{"formula": "PdAuCu2", "sg": "R3m", "xc": "PBEsol", "DOS near EF (about ±0.2 eV) [states/eV per atom]": 0.391, "average band velocity magnitude at EF [10⁵ m/s]": 7.565, "isotropic shear modulus μ (Hill approximation) [GPa]": 51.49, "Young's modulus (Voigt–Reuss–Hill average) [GPa]": 140.8, "stiffness matrix element C11 [GPa]": 260.9, "stiffness matrix element C12 [GPa]": 144.4}
{"formula": "tetragonal perovskite TiPbO₃", "case": "+2% biaxial strain in the (100) plane", "xc": "HISS", "theoretical lowest direct bandgap [eV]": 4.364}
{"formula": "BiCsS₂", "sg": "R3m", "xc": "PBEsol", "stiffness matrix element C13 [GPa]": 25.95, "stiffness matrix element C33 [GPa]": 76.45, "stiffness matrix element C44 [GPa]": 21.16, "Poisson's ratio (Voigt–Reuss–Hill average)": 0.279, "longitudinal acoustic velocity (polycrystalline average) [km/s]": 3.457, "polycrystalline shear wave velocity [km/s]": 1.913}
{"formula": "Cu₃Ir", "sg": "Pmm2", "xc": "AM05", "formation energy from the elements [eV atom⁻¹]": 0.12}
{"formula": "Au₄MnTi", "sg": "C2/m", "xc": "SevenNet-l3i5 (machine-learned potential)", "remark": "without LO-TO splitting", "highest-frequency Γ mode without LO–TO splitting [cm^-1]": 181}
{"formula": "BeRbAs", "sg": "P-6m2", "xc": "PET-OMAD-S (machine-learned potential)", "remark": "without LO-TO splitting", "highest-frequency Γ mode without LO–TO splitting [cm^-1]": 527}
{"formula": "Al₂Ga₃N₄P", "sg": "Cm", "case": "-1% biaxial strain in the (010) plane", "xc": "r2SCAN", "atomic volume [Å³ per atom]": 12.2}
{"formula": "SnAgHf₄N₂", "sg": "P-6m2", "xc": "HSE06", "remark": "doubtful: it includes the strain energy of another functional's geometry", "formation energy from the elements [eV atom⁻¹]": -0.97}
{"formula": "MoTaS₃Te", "sg": "P3m1", "case": "+2% biaxial strain in the (0001) plane, other dimensions held", "xc": "rVV10", "lowest zone-center optical phonon frequency (negative if imaginary) [cm^-1]": 20.29}
{"formula": "NbSTe", "sg": "P3m1", "xc": "rVV10", "DOS near EF (about ±0.2 eV) [states/eV per atom]": 0.848}
{"formula": "AsPS₃", "sg": "Pc", "xc": "r²SCAN+D3(BJ)", "avg. distance from As to its 3 NNs [Å]": 2.281, "avg. distance from P to its 3 NNs [Å]": 2.132}
{"formula": "AuLuOS", "sg": "Cmme", "xc": "WC", "remark": "doubtful: it includes the strain energy of another functional's geometry", "formation energy from the elements [eV atom⁻¹]": -1.93}
{"formula": "Na₅CsH₄F₂", "sg": "Cmmm", "xc": "PBEsol", "atomic volume [Å³ per atom]": 17.2}
{"formula": "Si", "sg": "Ia-3", "case": "-2% biaxial strain in the (001) plane", "xc": "PBEsol", "remark": "without LO-TO splitting", "highest-frequency Γ mode without LO–TO splitting [cm^-1]": 483, "expt.": "unstrained Si (Fd-3m): highest zone-centre phonon = 520 cm⁻¹ (Raman scattering)"}
{"formula": "RuNiSrGe₂", "sg": "I-4m2", "case": "-3% biaxial strain in the (001) plane", "xc": "rMS-RPBEl", "theoretical band gap [eV]": 0.00}
{"formula": "N3Cl", "sg": "Cmc21", "xc": "r²SCAN0", "theoretical band gap [eV]": 4.62}